HSE06 run on beta-Si3N4 in P63/m, Ta on Si's site, in its lowest form at each charge (remark: the spin is unsure; the supercell may bias an open shell's anisotropy; not checked against measurements) finished: defect level E(0/-1) − E_v, hydrostatic strain with ΔV/V₀ = -1.5% = 4.343 eV, defect level E(0/-1) − E_v, hydrostatic strain with ΔV/V₀ = +1.5% = 4.290 eV, (0/-1) charge transition level above the VBM at -2% biaxial strain in the (001) plane = 4.430 eV, (0/-1) charge transition level above the VBM at +2% biaxial strain in the (001) plane = 4.243 eV, thermodynamic transition level (0/-1) relative to the valence band maximum, uniaxial stress along [100] giving -1% strain, energetically preferred orientation = 4.315 eV, thermodynamic transition level (0/-1) relative to the valence band maximum, uniaxial stress along [100] giving +1% strain, energetically preferred orientation = 4.277 eV
r2SCAN+rVV10 run on otherwise clean Si(001)-2×1 with one C atom in the nearest like top site not bonded to the site, reaction SiH2* → SiH* + H* (decomposition of an adsorbed fragment; the group's H moves to a surface Si atom that is two bonds from its site) bridging the two atoms of one dimer (Si and Si), 2.36 nm² slab cell finished: ZPE correction to E_a = -0.10 eV
rev-vdW-DF2 run on single Ag adatom on a free monolayer of MoS2, with one top S in 16 missing, not reacted with the substrate (remark: the same calculation in r2SCAN+rVV10 missed its lab check) finished: E_b = E_slab + E_atom − E_slab+atom = 2.28 eV
PBEsol run on orthorhombic SrHg2 in Imma, orthorhombic, r2SCAN-relaxed structure, a < b < c finished: resistivity–mean free path product for transport along a, constant-λ approximation = 16.6 ×10⁻¹⁶ Ω m², product of bulk resistivity and electron mean free path for current along b, with constant mean free path = 16.8 ×10⁻¹⁶ Ω m², ρ₀λ product along c (constant mean free path approximation) = 18.2 ×10⁻¹⁶ Ω m², resistivity-mean free path product ρλ in the constant-λ approximation (from the orientationally averaged conductivity) = 17.2 ×10⁻¹⁶ Ω m²
r2SCAN+rVV10//rev-vdW-DF2 run on the reaction AlF2I* → AlFI* + F* on Al-terminated γ-TiAl(110) (remark: the same calculation in rev-vdW-DF2 missed its lab check; the slab's lower magnetic state isn't used) finished: barrier height from the adsorbed reactant to the transition state = 0.77 eV, TS energy vs. gas-phase reactant = -1.77 eV
r2SCAN run on amorphous InGaZnO4, Zn atom (bonded to 4 O; to 5 O without the defect; 3.59 Å from the defect) at an O vacancy holding two H (charge +2; as one H on metal and a hydroxyl; the missing O was bonded to 3 In; nearest metals In at 2.0 Å, In at 2.1 Å, In at 2.3 Å, Zn at 3.1 Å and In at 3.2 Å) (remark: such values missed their lab check; a learned potential made the glass) finished: ⁶⁷Zn C_Q = -23.6 MHz, electric-field-gradient (EFG) asymmetry η = 0.49
r2SCAN+rVV10 run on wurtzite AlN (0001) film sandwiched between short-circuited SrO-terminated SrMoO3(001) electrodes, 8 cation planes thick, cubic perovskite SrMoO3 strained to fit the film, single domain (remark: not checked against measurements; an electrode reconstructed; an interface reacted) finished: out-of-plane polarisation at the film centre normalised to the bulk value = 91 %
PBE0-D3(BJ)//ωB97X-D3(BJ) run on gaseous CoCp(CO)(PH3), name: carbonyl(cyclopentadienyl)(phosphine)cobalt (remark: not checked against measurements; the double hybrid and the other functionals disagree) finished: vertical IP = 6.56 eV, adiabatic ionization potential = 6.20 eV, electron affinity (adiabatic) = 0.41 eV